Computed values

GGA-PBEsol run on PtCoO2 delafossite, Be dopant on a Pt site (Be_Pt), 1/7 substitution finished: ΔE_sub = -0.91 eV
MACE-MPA-0 (machine-learned potential) run on L12 TiPt3 [Pm-3m], Pd substituting for Ti, 1 in 8 finished: ΔE_sub = 2.69 eV